Calculated properties

With r2SCAN meta-GGA, we obtain for interstitial S in Ti2Ge3Si [Pmma] (remark: with the framework broken) a binding energy E_b of one inserted S atom of -3.19 eV.

Calculations on interstitial S in L12 Ni3Ge [Pm-3m] with r2SCAN meta-GGA yield a binding energy E_b of one inserted S atom of -3.06 eV, a relaxation volume of one S interstitial of 23.6 Å3 and a S-induced change in net cell magnetic moment (one atom added) of -1.53 μ_B.